rev-vdW-DF2 on r²SCAN+rVV10 geometries gives the reaction Si-N + HCl → Si-Cl + H-N of one molecule with one Si-N bond in glassy Si2N2O (at a typical 1.72 Å bond making Si–N–Si angles of 118° and 128°, target Si bonded to 4 N, leaving N to 3 Si) (remark: the same calculation in r2SCAN+rVV10 missed its lab check on reaction energies; a learned potential made the glass; other bonds change too; the molecule splits at another bond first; the attacked bond doesn't fully break) a product-state energy with the free molecule plus empty glass as the zero of energy (negative = more stable) of 1.33 eV.